Computed values

At the rev-vdW-DF2 level, H2O adsorbed on Cl-precovered Rh(111) with 7.0 Cl atoms per nm² (1.01 nm² cell) shows a shortest bond from adsorbate O to surface Rh of 2.14 Å and a O-H bond length within the adsorbate of 1.00 Å.